When SiGe7 (P-43m) is calculated with LDA, the lowest optical phonon at the zone centre (negative if imaginary) is 77.88 cm⁻¹.
When caesium chloride (Pm-3m) (-4.5% biaxial strain parallel to (110)) is calculated with AM05, the lowest optical phonon at the zone centre (negative if imaginary) is 74.73 cm⁻¹.
We ran rVV10 on AlBNAs (P-6m2) (fixed AlBNP cell) and found that its lowest optical phonon at the zone centre (negative if imaginary) is -181.6 cm⁻¹.
When CsAuTe (Pmma) is calculated with PBEsol, the lowest optical phonon at the zone centre (negative if imaginary) is 36.50 cm⁻¹.
When NbLiS3 (R3c) is calculated with MACE-MPA-0+D3(BJ) (machine-learned potential), the lowest optical phonon at the zone centre (negative if imaginary) is 50.33 cm⁻¹.
When Sn2PbSrO6 (P4/mmm) is calculated with PBE, the lowest optical phonon at the zone centre (negative if imaginary) is -97.76 cm⁻¹.
When Hg4S2TeSe (P-4m2) is calculated with Stillinger-Weber (force field), the lowest optical phonon at the zone centre (negative if imaginary) is 23.06 cm⁻¹.
We ran PBE on Pt2SSe (P-6m2) and found that its lowest optical phonon at the zone centre (negative if imaginary) is 39.46 cm⁻¹.